First-principles data

When FeMnMo in R$\bar{3}$m, rhombohedral is calculated with DFT (r2SCAN), the ω$_p$ is 2.27 eV, the √⟨v_F²⟩ is 1.73 ×10⁵ m/s, the figure of merit ρ$_{0λ}$ is 18.1 ×10⁻¹⁶ Ω m², the ω$_p$,min is 1.80 eV, the ω$_p$,max is 2.47 eV and the ρλ along the most favorable axis is 15.8 ×10⁻¹⁶ Ω m².
When C$_{15}$H$_{18}$NOP in P2$_1$, monoclinic is calculated with r²SCAN+rVV10, the E(VB) − E(VB−1) is 0.08 eV.
When AlInSr$_2$S$_5$ in Cmc2$_1$, orthorhombic is calculated with DFT (r2SCAN), the magnitude of C$_Q$(Al) is 4.54 MHz and the highest Al NQR frequency is 1.24 MHz.
We ran DFT (r2SCAN) on La2RuAuIn in P21/m and found that its calculated band gap is 0.00 eV.
We ran r²SCAN+rVV10 on CrPSe$_3$ in Pnma, orthorhombic and found that its b-axis hole mass m$_h$,b is 0.68 m_0, its a-axis hole effective mass is 0.68 m_0 and its m$_h$* along c is 5.3 m_0.
When BiSc in P6$_3$/mmc, hexagonal is calculated with r²SCAN+rVV10, the L* (CIELAB colour) is 73, the CIE 1976 a* coordinate is -1, the b* value is -1 and the CIELAB chroma is 1.
When K2Bi8Se13 in C2/m is calculated with r²SCAN+rVV10, the normalized first moment of the occupied Se 4p projected density of states about the VBM is -1.92 eV.
When BaPt2Cu in R-3m is calculated with DFT (r2SCAN), the DOS(E$_F$) is 0.53 per eV per atom.
We ran DFT (r2SCAN) on TaMo4Si3 in I4/mcm and found that its electron occupation of the 5d subshell per tantalum atom is 4.1, its occupied Ta 5d band center relative to the Fermi level is -3.01 eV, its electron occupation of the 4d subshell per molybdenum atom is 5.4, its occupied Mo 4d band center relative to the Fermi level is -2.93 eV, its electron occupation of the 3p subshell per silicon atom is 2.7 and its occupied Si 3p band center relative to the Fermi level is -4.39 eV.
When IrNi$_2$Sb in P4/mmm, tetragonal is calculated with DFT (r2SCAN), the bare intraband plasma frequency ħω_p is 3.72 eV, the lowest of the three principal unscreened plasma energies is 2.73 eV, the energy of the lowest plasmon mode is 17.92 eV, the absorptance averaged over the solar spectrum in the opaque limit is 40 %, the visible transmittance T$_{vis}$ at a film thickness of 10 nm is 14 % and the hyperbolic bandwidth is 0.00 eV.
When Cd$_2$SrRb$_2$Te$_4$ in C2/m, monoclinic is calculated with r²SCAN+rVV10, the CBM effective mass is 0.32 m_0.
When TlCsGeOS$_2$ in C2/m, monoclinic is calculated with r²SCAN+rVV10, the magnitude of C$_Q$(O) is 5.57 MHz and the highest O NQR frequency is 1.48 MHz.